| compound | symmetry | system | method | remark | result |
|---|---|---|---|---|---|
| Pd4PtRh | - | (001)-oriented film, ≈13-Å-thick layer, indices in the ordered crystal's lattice basis | HSE12s | - | calculated E_gap 0.00 eV |
| WMo3Se5Te3 | Pm | - | GW (G0W0@PBEsol) | - | calculated maximum gap around the Fermi energy 1.107 eV; calculated energy gap between occupied and unoccupied states 1.107 eV |
| Au3GaSn | P2_1/m, No. 11 | - | WC | - | calculated E_gap 0.00 eV |
| Sc5Ag4Cd | P4/mmm | - | r²SCAN | - | average DOS within approximately ±0.4 eV of the Fermi level 0.838 states/eV per atom |
| Al2GaP3 | Pmm2, No. 25 | lead at the aluminum position (site 2 of 3), 1 in every 8 substituted | r²SCAN | - | a 3.899 angstrom; b lattice parameter 11.78 angstrom; c-axis lattice parameter 5.514 angstrom; doped-site bond distance d_avg, averaged over the 4 nearest neighbours 2.673 angstrom; change in cell volume per atom 3.407 % |
| AgGaSc2 | P4/mmm, No. 123 | neutral silver on the gallium site, 32-atom host supercell | GGA-PBEsol | - | average DOS within approximately ±0.4 eV of the Fermi level 0.813 states/eV per atom |
| rock-salt InTe | - | copper at the indium position, 1 in every 16 substituted | r2SCAN+SOC | doubtful: it includes the strain energy of another functional's geometry | energy of substitution 0.84 eV |
| Mo7V | R-3m, No. 166 | hafnium at the vanadium position, 1 in every 4 substituted | optPBE-vdW | - | average DOS within approximately ±0.4 eV of the Fermi level 0.575 states/eV per atom |
| Ir7Rh3 | C2/m | (110) surface, 11.0 Å film | OFR2 | - | calculated E_gap 0.00 eV |
| BaMg2AgGa | I4mm | - | GGA-PBEsol | without LO-TO splitting | highest-frequency Γ mode without LO–TO splitting 225 1/cm |
| Bi2RhY | P4/nmm, No. 129 | - | HSE | - | average DOS within approximately ±0.4 eV of the Fermi level 0.529 states/eV per atom |
| InLa2Pd4Zn3 | P-4m2, No. 115 | neutral palladium vacancy (site 2 of 3), 30-atom host supercell | r2SCAN+SOC | - | average DOS within approximately ±0.4 eV of the Fermi level 0.571 states/eV per atom |
| Ni6SbTe2 | I4mm, No. 107 | - | PET-OMat-S (machine-learned potential) | - | atomic volume 15.4 Å^3/atom |
| Hf2TaSe6 | - | sheet | HSE | - | average DOS within approximately ±0.4 eV of the Fermi level 0.303 states/eV per atom |
| SrRh2Ga2 | I4/mmm | (100) surface, 8.6 Å film | r²SCAN | - | average DOS within approximately ±0.2 eV of the Fermi level 0.381 states/eV per atom |
| NiAs-type PtSn | P63/mmc | As substituting for Sn, 1 in 24 | r²SCAN | - | average DOS within approximately ±0.4 eV of the Fermi level 0.318 states/eV per atom |
| BCdLiO3 (001) surface | P-1, No. 2 | film 16.5 angstroms in thickness | GGA-PBEsol | - | surface energy per unit area 0.32 J/m² |
| Cd2PbSe4Zn (010) surface | Cm, No. 8 | film 4.2 angstroms in thickness | HSE | - | VBM depth below vacuum 5.97 eV |
| BLaPt3 | P4mm, No. 99 | gold at the platinum position (9-fold site), 5.56% Au-doped | r2SCAN+SOC | - | average DOS within approximately ±0.4 eV of the Fermi level 0.266 states/eV per atom |
| chalcopyrite As2CdSi | I-42d, No. 122 | gallium at the cadmium position, 1 in every 10 substituted | GGA-PBEsol | - | energy of substitution 0.60 eV |
| Al2InN3 | Pmn2_1, No. 31 | - | PET-MAD-S 1.6+D3(BJ) (machine-learned potential) | - | atomic volume 11.9 Å^3/atom |
| Au14MgMn | P4/mmm, No. 123 | - | GGA-PBEsol | - | average DOS within approximately ±0.4 eV of the Fermi level 0.349 states/eV per atom; spin polarisation near the Fermi level -16.78 %; largest single-site spin moment (m_max) 4.194 μ_B |
| ordered InAs0.4Sb0.6 | C2/m, No. 12 | neutral antimony vacancy (site 1 of 2), 30 atoms per supercell, pure elements as reference | r²SCAN | - | formation energy 0.21 eV |
| IrO4PtRaSe2 | C2, No. 5 | - | mBEEF | doubtful: it includes the strain energy of another functional's geometry | enthalpy of formation -0.89 eV per atom |
| Br6CdV2 | - | atomically thin sheet | vdW-DF-cx | - | VBM depth below vacuum 4.57 eV |
| As6BaGe7P6 | P-1, No. 2 | - | GGA-PBEsol | - | excess enthalpy over a mechanical mixture of R-3 BaGe7P12 and R-3 BaGe7As12 12.61 meV/atom |
| Nb2PdS4Se2 | C2/m, No. 12 | gold at the palladium position, 1 in every 5 substituted | rVV10 | - | average DOS within approximately ±0.4 eV of the Fermi level 0.217 states/eV per atom |
| Cr3Si-type Mo3Pt | - | - | BLYP | - | average DOS within approximately ±0.4 eV of the Fermi level 1.024 states/eV per atom |
| AgGa2LiS4 | I-42m, No. 121 | - | LDA | - | calculated maximum gap around the Fermi energy 1.429 eV; calculated energy gap between occupied and unoccupied states 1.429 eV |
| CSiW2 | Pmm2, No. 25 | - | r²SCAN | - | theoretical density 12.95 g/cc; mean nearest-neighbor separation 2.282 angstrom; average nearest-neighbor distance around C (CN = 6) 2.187 angstrom |
| NiYZn3 (001) surface | P2_1/m, No. 11 | film 13.0 angstroms in thickness | vdW-DF | - | average DOS within approximately ±0.2 eV of the Fermi level 0.657 states/eV per atom |
| Mo2NbW (100) surface | Immm, No. 71 | film 11.1 angstroms in thickness | optB88-vdW | - | E_vac − E_F 4.08 eV |